r2SCAN predicts that the (211) surface of RhAs3 (space group Im-3) (ending in As over 2 Rh and, on the other side, ending in As over As and As) has a mean surface energy γ of 1.37 J/m^2 and an average tensile surface stress (τ11 + τ22)/2 of 0.7 N/m. r2SCAN predicts that the (100) surface of La3Co2Ga3 (space group C2/m) (ending in Ga over La and, on the other side, ending in LaGa over Ga) has a mean surface energy γ of 0.74 J/m^2 and an average tensile surface stress (τ11 + τ22)/2 of 1.3 N/m. r2SCAN gives the (100) surface of Sc4ZrO (space group C2/c) (ending in Sc over Zr and, on the other side, ending in Sc over O) a mean surface energy γ of 1.43 J/m^2 and an average tensile surface stress (τ11 + τ22)/2 of 1.2 N/m. r2SCAN gives the Ca₅Bi₃O₁₂(0001) surface (space group P6̄2m, hexagonal) (top layer BiO₂ (out of Bi₃O₆), then Ca₅O₆ and, on the other side, top layer Bi₂O₄ (out of Bi₃O₆), then Ca₅O₆) a mean surface energy γ of 0.99 J/m^2 and an average tensile surface stress (τ11 + τ22)/2 of 0.7 N/m. r2SCAN gives the Sc₅Ge₃(101̄0) surface (space group P6₃/mcm, hexagonal) (top layer ScGe, then Sc and, on the other side, top layer Sc, then Sc and Ge) a mean surface energy γ of 1.59 J/m^2 and an average tensile surface stress (τ11 + τ22)/2 of 0.8 N/m. r2SCAN predicts that the K₂Na(NH₂)₃(100) surface (space group P4₂/m, tetragonal) (top layer a half layer of K, then 2 H) has a mean surface energy γ of 0.28 J/m^2 and an average tensile surface stress (τ11 + τ22)/2 of 0.0 N/m. r2SCAN gives the Cu₃Ti₂Ta₂O₁₂(001) surface (space group C2/m, monoclinic) (top layer 2 O, then O and, on the other side, top layer 2 O, then Cu₂Ti₂O₂) a mean surface energy γ of 1.20 J/m^2, an energy of occupied surface states above the valence band maximum of 0.19 eV, an energy of the lowest unoccupied surface state below the CBM of 0.29 eV and an average tensile surface stress (τ11 + τ22)/2 of 1.8 N/m. r2SCAN predicts that the (010) surface of ScRuGe2 (space group Pbam) (ending in 2 Ge over 2 Sc and, on the other side, ending in 2 Ge over ScGe2) has a mean surface energy γ of 1.55 J/m^2 and an average tensile surface stress (τ11 + τ22)/2 of 0.9 N/m. r2SCAN gives the (010) surface of La5V3O7S6 (space group Pmmn) (ending in O over La and, on the other side, ending in LaVOS2 over O) a mean surface energy γ of 0.96 J/m^2 and an average tensile surface stress (τ11 + τ22)/2 of 1.8 N/m. r2SCAN gives the ScRh₃C(110) surface (space group Pm3̄m, cubic) (top layer ScRhC, then 2 Rh and, on the other side, top layer 2 Rh, then ScRhC) a mean surface energy γ of 2.30 J/m^2 and an average tensile surface stress (τ11 + τ22)/2 of 2.9 N/m. r2SCAN gives the (110) surface of Mn3AuN (space group Pm-3m) (ending in MnAuN over 2 Mn and, on the other side, ending in 2 Mn over MnAuN) a mean surface energy γ of 1.84 J/m^2 and an average tensile surface stress (τ11 + τ22)/2 of 0.9 N/m. r2SCAN predicts that the La₂IrPd₃Ga₄(001) surface (space group P4̄m2, tetragonal) (top layer La, then Ga and, on the other side, top layer Pd, then 2 Ga) has a mean surface energy γ of 1.35 J/m^2 and an average tensile surface stress (τ11 + τ22)/2 of 0.7 N/m.